First-principles data

compound  space group  case  functional  remark  result
tritin tetroxide  P21/c, monoclinic  point defect Cl_O, reduced coordinates (0.23, 0.68, 0.5), position 4e  r²SCAN+rVV10 with HSE06 band edges  -  no. of unpaired e⁻ (charge +1) 0.00; no. of unpaired e⁻ (charge 0) 1; no. of unpaired e⁻ (charge -1) 0.00
ScZrN2  P4/mmm, tetragonal  dilute Al impurity  r2SCAN  it replaces Sc; with a chemical potential of -3.49 eV for the replaced atom  ΔH_sol (elemental solute reference) -0.56 eV
AgNb2PS10(1 0 0) surface  C2/c, monoclinic  S termination above 2 S, from the bulk band edges  r²SCAN+rVV10  -  CBM depth below vacuum 3.85 eV
dibarium trisilicate  P21, monoclinic  point defect La_Ba, on the 2a site, fractional coordinates 0.08, 0, 0.11  r²SCAN with HSE06 band edges  further charges may be stable  no. of unpaired e⁻ (charge +1) 0.00; no. of unpaired e⁻ (charge 0) 1